Simulation summary

r²SCAN gives Si on Hf's site near the interface of monoclinic HfO2(001) on amorphous SiO2 (5.8 Å into the monoclinic HfO2 from interface 1, at a site bonded to 7 O) (remark: one site in one model; includes a wider rearrangement of the stack; involves a charge at which the stack's own anions bond to each other; the same calculation in HSE06 missed its lab check) a (+2/0) charge transition level above the VBM of monoclinic HfO2 of 0.31 eV.